DFT results

ScNiRuZn in Pmmm, no. 47 by r²SCAN => absorption of a small sphere in water (400 to 700 nm) 14 μm²/μm³, absorption of a small sphere in water (700 to 1350 nm) 4.5 μm²/μm³
Sc2TiPt3 in Immm, no. 71 by r²SCAN => absorption of a small sphere in water (400 to 700 nm) 16 μm²/μm³, absorption of a small sphere in water (700 to 1350 nm) 5.0 μm²/μm³
Mg7InSn2 in I4/mmm, no. 139 by r²SCAN => absorption of a small sphere in water (400 to 700 nm) 7.4 μm²/μm³, absorption of a small sphere in water (700 to 1350 nm) 3.1 μm²/μm³
Y5Sn3 in P63/mcm, no. 193 by r²SCAN => absorption of a small sphere in water (400 to 700 nm) 17 μm²/μm³, absorption of a small sphere in water (700 to 1350 nm) 4.5 μm²/μm³
Ba2Pd7Al12 in P-6, no. 174 by r²SCAN => absorption of a small sphere in water (400 to 700 nm) 17 μm²/μm³, absorption of a small sphere in water (700 to 1350 nm) 4.8 μm²/μm³
La2Pd6SiB in R-3m, no. 166 by r²SCAN => absorption of a small sphere in water (400 to 700 nm) 19 μm²/μm³, absorption of a small sphere in water (700 to 1350 nm) 7.0 μm²/μm³
Zr12ZnAl3 in P4/mmm by r²SCAN => absorption of a small sphere in water (400 to 700 nm) 14 μm²/μm³, absorption of a small sphere in water (700 to 1350 nm) 4.0 μm²/μm³
Mg3WRh4 in P4/mmm, no. 123 by r²SCAN => absorption of a small sphere in water (400 to 700 nm) 18 μm²/μm³, absorption of a small sphere in water (700 to 1350 nm) 4.7 μm²/μm³
Pd2HfIn in P4/mmm by r²SCAN => absorption of a small sphere in water (400 to 700 nm) 19 μm²/μm³, absorption of a small sphere in water (700 to 1350 nm) 5.8 μm²/μm³
CoRh2 in P-3m1, no. 164 by r²SCAN => absorption of a small sphere in water (400 to 700 nm) 8.4 μm²/μm³, absorption of a small sphere in water (700 to 1350 nm) 1.6 μm²/μm³
LaPtIn in Pnma, no. 62 by r²SCAN => absorption of a small sphere in water (400 to 700 nm) 18 μm²/μm³, absorption of a small sphere in water (700 to 1350 nm) 5.1 μm²/μm³
FeB in I41/amd, no. 141 by r²SCAN => absorption of a small sphere in water (400 to 700 nm) 16 μm²/μm³, absorption of a small sphere in water (700 to 1350 nm) 6.4 μm²/μm³
Sr3InN in Pm-3m, no. 221 by r2SCAN+rVV10 => absorption of a small sphere in water (400 to 700 nm) 16 μm²/μm³, absorption of a small sphere in water (700 to 1350 nm) 14 μm²/μm³
NbCoRuZn in F-43m, no. 216 by r²SCAN => absorption of a small sphere in water (400 to 700 nm) 7.1 μm²/μm³, absorption of a small sphere in water (700 to 1350 nm) 3.3 μm²/μm³
Ca5Pd6Ag in Immm, no. 71 by r²SCAN => absorption of a small sphere in water (400 to 700 nm) 34 μm²/μm³, absorption of a small sphere in water (700 to 1350 nm) 5.7 μm²/μm³
TiTaP2 in P-3m1 by r²SCAN => absorption of a small sphere in water (400 to 700 nm) 14 μm²/μm³, absorption of a small sphere in water (700 to 1350 nm) 5.5 μm²/μm³